Simulation summary

Crystal	System	Functional	Remark	Energy relative to the start at s = 2.44 Å [meV per 5-atom cell]	Energy relative to the start at s = 2.75 Å [meV per 5-atom cell]	Energy relative to the start at s = 3.07 Å [meV per 5-atom cell]	Energy relative to the start at s = 3.49 Å [meV per 5-atom cell]	Energy relative to the start at s = 3.95 Å [meV per 5-atom cell]	Energy relative to the start at s = 4.3 Å [meV per 5-atom cell]
α-In2Se3-type monolayer Al2SSe2 (S-Al-Se-Al-Se, bottom to top)	polar structure (tetrahedral metal below), homogeneous reversal with the lattice fixed, starting from tetrahedral metal below and octahedral above, s is the all-atom path length	r²SCAN+rVV10	not checked against measurements	131.3	140.0	147.2	134.3	97.0	69.1